Compound, Case, Functional, Remark, Formation energy relative to monoclinic P21/c bulk and gas-phase H2O at 0 K [meV per cation], Bulk energy of the parent phase with respect to monoclinic P21/c bulk [meV per cation]
"antipolar o-ZrO2 (010) film (Pbca, freestanding, 6 cation layers thick)", "top and bottom surfaces each with 5 H2O added per 51 Å², Miller indices of the 10.1 × 5.3 × 5.1 Å cell", one-shot HSE06 on r2SCAN+rVV10 orbitals and geometries, not checked against measurements, 23.0, 54.5